Computed values

Compound & Symmetry & Functional & Result \\
\hline
Cu$_{5}$As & Cmme & DFT (r2SCAN) & Drude plasma frequency 4.83 eV; RMS Fermi velocity 6.11 ×10⁵ m/s; product of electrical resistivity ρ and carrier mean free path λ 14.1 ×10⁻¹⁶ Ω m²; smallest intraband plasma frequency 4.66 eV; ħω_p (max) 5.01 eV; resistivity scaling figure of merit ρλ for the best axis 13.1 ×10⁻¹⁶ Ω m² \\
YScAg6 & C2/m & DFT (r2SCAN) & Drude plasma frequency 4.64 eV; RMS Fermi velocity 5.86 ×10⁵ m/s; product of electrical resistivity ρ and carrier mean free path λ 14.4 ×10⁻¹⁶ Ω m²; smallest intraband plasma frequency 3.64 eV; ħω_p (max) 5.14 eV; resistivity scaling figure of merit ρλ for the best axis 12.0 ×10⁻¹⁶ Ω m² \\
YbPdCu$_{4}$ & F-43m & DFT (r2SCAN) & Drude plasma frequency 4.05 eV; RMS Fermi velocity 4.47 ×10⁵ m/s; product of electrical resistivity ρ and carrier mean free path λ 13.9 ×10⁻¹⁶ Ω m² \\
Hf2Nb2Ru & I4/mmm & DFT (r2SCAN) & Drude plasma frequency 4.81 eV; RMS Fermi velocity 4.07 ×10⁵ m/s; product of electrical resistivity ρ and carrier mean free path λ 9.32 ×10⁻¹⁶ Ω m²; smallest intraband plasma frequency 2.58 eV; ħω_p (max) 5.60 eV; resistivity scaling figure of merit ρλ for the best axis 7.03 ×10⁻¹⁶ Ω m² \\